DFT results

- tantalum titanium carbide Ta₂TiC₃ (P3̄m1, No. 164), N-on-C substitution (site 4 of 4), 1/24 substitution: r²SCAN+SOC N(E) within ~0.4 eV of EF 0.275 states/eV per atom
- Hf2ZrC3 (P-1): PBEsol N(E) within ~0.4 eV of EF 0.151 states/eV per atom
- MgTi5N6 (C2/m), Sn substituting for Ti (site 1 of 3), 1 in 15: r²SCAN N(E) within ~0.4 eV of EF 0.294 states/eV per atom
- W₃As₅Br (C2/m, No. 12), dopants close together: PBEsol N(E) within ~0.4 eV of EF 0.445 states/eV per atom, defect–defect interaction energy (negative if attractive) -1.470 eV
- PtNi12Sb3 (P4/mmm), Co substituting for Ni (site 5 of 5), 4.17% Co: BEEF-vdW N(E) within ~0.4 eV of EF 1.144 states/eV per atom, spin polarization near EF -12.27 %, total spin magnetic moment of the cell 2.62 Bohr magnetons, largest local spin magnetic moment μ_spin 0.323 Bohr magnetons
- TiMo₂SiC₄ (P3m1, No. 156), neutral vacant C site (next to 1 Mo and 3 Ti), 32-atom simulation cell: PBEsol (remark: doubtful: the cell, or its vacuum, may be too small for this result) N(E) within ~0.4 eV of EF 0.317 states/eV per atom
- Y2Pd5Si2 (P4/mmm), As substituting for Si, 1 in 8: r²SCAN+SOC N(E) within ~0.4 eV of EF 0.304 states/eV per atom
- intermetallic Fe₂CoPt₂Ni₃ (P4mm, No. 99), neutral vacant Fe site (next to 8 Ni and 4 Pt), 32-atom simulation cell: r²SCAN+rVV10 N(E) within ~0.4 eV of EF 0.665 states/eV per atom, spin polarization near EF -51.03 %, total spin magnetic moment of the cell 41.13 Bohr magnetons, largest local spin magnetic moment μ_spin 3.301 Bohr magnetons
- intermetallic RuIr₂Co (I4̄m2, No. 119): r²SCAN+rVV10 N(E) within ~0.4 eV of EF 1.171 states/eV per atom
- 1T-VSe₂: r²SCAN+D3(BJ) N(E) within ~0.4 eV of EF 0.581 states/eV per atom, spin polarization near EF 78.19 %, largest local spin magnetic moment μ_spin 1.300 Bohr magnetons
- lanthanum antimonide La₂Sb (P4/nmm, No. 129): PBEsol N(E) within ~0.4 eV of EF 1.186 states/eV per atom
- intermetallic MgLa₂Sn₉ (P4/mmm, No. 123), neutral vacant Sn site (site 2 of 4), 24-atom simulation cell: r²SCAN N(E) within ~0.4 eV of EF 0.506 states/eV per atom
- intermetallic Rh₂Pt (Pnma, No. 62), neutral vacant Pt site, 24-atom simulation cell: PBEsol N(E) within ~0.4 eV of EF 1.527 states/eV per atom
- La₃GeN (C2/m, No. 12), neutral vacant La site (14-fold site), 30-atom simulation cell: r²SCAN N(E) within ~0.4 eV of EF 0.667 states/eV per atom
- KRbLiHgF6 (F-43m): r²SCAN-L N(E) within ~0.4 eV of EF 0.460 states/eV per atom
- hafnium tantalum tin sulfide Hf₂TaSnS₈ (P3m1, No. 156), Sb-on-Hf substitution (site 2 of 2), 1/8 substitution: HSE06+D3(BJ) N(E) within ~0.4 eV of EF 0.166 states/eV per atom